Computed values

At the r2SCAN0 level, orthorhombic Na<sub>3</sub>Lu(PO<sub>4</sub>)<sub>2</sub> (space group Pnnm) shows a formation energy from the elements of -2.8 eV per atom.
At the r²SCAN level, monoclinic Na<sub>4</sub>Mn<sub>5</sub>O<sub>12</sub> (space group C2) shows a formation energy from the elements of -2.0 eV per atom.
According to r²SCAN, tetragonal Ca<sub>2</sub>YIr<sub>4</sub>Ge<sub>4</sub> (space group I-42m) has a formation energy from the elements of -0.8 eV per atom.
According to r²SCAN, rhombohedral In<sub>6</sub>WO<sub>12</sub> (space group R-3) has a formation energy from the elements of -1.9 eV per atom.
At the r2SCAN+rVV10 level, VZn2 (space group Cmmm) shows a formation energy from the elements of -0.1 eV per atom.
At the HSE level, rhombohedral KLi<sub>6</sub>TaO<sub>6</sub> (space group R-3m) shows a formation energy from the elements of -2.3 eV per atom.
According to r²SCAN, trigonal Co<sub>2</sub>Si<sub>3</sub> (space group P-3m1) has a formation energy from the elements of -0.4 eV per atom.
According to r²SCAN, tetragonal Sc<sub>2</sub>BC<sub>2</sub> (space group I4/mmm) has a formation energy from the elements of -0.7 eV per atom.